First-principles data

H-terminated Si(111) (initially one H per surface Si) with 2.6 H atoms per nm² replaced by I, recoil ejection of SiI from the surface, kick along the outward normal to the group SiI as a whole, which has 3 Si-Si bonds to the surface and whose Si lies 2.48 Å below the highest atom, 1.15 nm² cell at 0 K, one trajectory after a recoil of 29.13 eV; r²SCAN molecular dynamics; angle of its flight from the normal (as the Si comes clear) 5 degrees; kinetic energy of its lateral motion (as the Si comes clear) 0.00 eV; kinetic energy of the slab (as the Si comes clear) 1.02 eV; largest displacement in the slab (as the Si comes clear) 0.24 Å